| crystal | case | method | remark | binding energy of the Ir 4f7/2 photoemission line (zero at the Fermi level, calibrated using one measured line) [eV] | binding energy offset of the iridium 4f7/2 photoemission peak from the substrate's own peak [eV] |
|---|---|---|---|---|---|
| bare Ir(111) surface | surface Ir atom (bonded to 9 Ir, and to C of the adsorbate; 0.1 Å above the adsorbate-free surface's top heavy atom; one of 2 alike) beside reacted CH2 (split into CH (on Ir) and H (on Ir)), surface coverage 0.98 nm⁻² | PBEsol ΔSCF on r2SCAN+rVV10 geometries | other products may be lower | 60.57 | -0.23 |